{"formula": "fragmentation of adsorbed Ti(CH2)(CH3) into Ti(CH3) and CH2 adspecies on Si-terminated TiSi2(111), Strukturbericht C54", "xc": "harmonic transition-state theory on optB88-vdW//rev-vdW-DF2", "remark": "the same calculation in rev-vdW-DF2 missed its lab check on barriers", "log₁₀ of the forward rate constant kf (s⁻¹) at 200 °C": 7.9, "log₁₀ of the forward rate constant kf (s⁻¹) at 300 °C": 8.9, "log₁₀ of the forward rate constant kf (s⁻¹) at 400 °C": 9.7, "log10 of the reverse rate constant in s⁻¹ at 300 °C, per site at unit coverages": 7.9}
{"formula": "gas-phase dissociation InMe(SiMe3) → In(SiMe3) + CH3", "xc": "B2GP-PLYP-D3(BJ)//ωB97X-D3(BJ)", "remark": "not checked against measurements", "BDE(0 K) [eV]": 1.34}
{"formula": "Mo", "sg": "Im-3m", "case": "Ni on Mo's site at the 1/2⟨111⟩ screw dislocation, Burgers vector 1/2⟨111⟩, line along ⟨111⟩, one defect per 8.1 Å of line", "xc": "DFT (PBEsol)", "remark": "the same calculation in r2SCAN missed its lab check in other metals", "Eb to the dislocation, positive if attractive [eV]": 0.90}
{"formula": "the gas-phase ion-pair formation e⁻ + TiCl(OH) → Ti(OH)⁺ + Cl⁻ + e⁻", "xc": "PBE0-D3(BJ)//ωB97X-D3(BJ)", "remark": "not checked against measurements; an electronic state is unsure", "0 K thermochemical threshold energy [eV]": 8.03}